Pt2TiW (Cmmm, no. 65) was studied in DFT-PBEsol, where its bulk elastic modulus equals 276 GPa.

Within DFT-r2SCAN, ZnAl2Mg2S6 (C2/m, no. 12) is found to have a direction-averaged hole mass mh (harmonic mean) of 0.739 m0.

Within rev-vdW-DF2, AlIn5N5As (P-6m2) is found to have a V/N of 17.2 Å^3/atom.

Within DFT-PBEsol, Ga2Fe5Si (I4/mmm, no. 139) (+1.5% biaxial strain in the (001) plane) is found to have an E_strained − E_unstrained of 5.261 meV atom⁻¹ and an average in-plane normal stress (+ tensile, − compressive) of 5.204 GPa.